formula  symmetry  functional  result
Pt6BBi2  C2/m  r2SCAN  6p orbital population per Bi atom (occupied states) 2.8; centroid of the occupied Bi 6p PDOS (EF = 0) -4.90 eV
C9H5BrO2  P21  r2SCAN+rVV10  electron effective mass along b 1.4 m_e; a-axis electron effective mass 7.3 m_e
NaCr3Se3  P63/m  r2SCAN  ab-plane effective electron mass 3.6 m_e; electron effective mass me* along the c direction 0.39 m_e
Ba3CrTa2O9  C2/m  r2SCAN+U  largest sphere-integrated spin magnetic moment 3.08 μB
Ba2InZrS5  Cmc21  r2SCAN+rVV10  volume per atom 25.5 Å³/atom
CaCu2Al2  P4/nmm  r2SCAN  ⟨q_Bader⟩(Ca) 1.39 e; ⟨q_Bader⟩(Cu) -1.74 e; ⟨q_Bader⟩(Al) 1.04 e
Fr2NaSbF6  Fm-3m  r2SCAN  formation energy from the elements -2.76 eV per atom
BeSn2Br6  C2/c  r2SCAN+rVV10  5s orbital population per Sn atom (occupied states) 1.9; VBM-referenced center of mass of the occupied Sn 5s partial DOS -4.76 eV; 5p orbital population per Sn atom (occupied states) 1.5; 4p orbital population per Br atom (occupied states) 5.3; VBM-referenced center of mass of the occupied Br 4p partial DOS -1.91 eV